Computed values

Pb2NbTaO6 (space group P4/mmm); rSCAN; calculated band gap: 0.00 eV
AlGaMgO4 (space group R3m); DFT-LDA; hole effective mass (harmonic mean over directions): 1.055 m0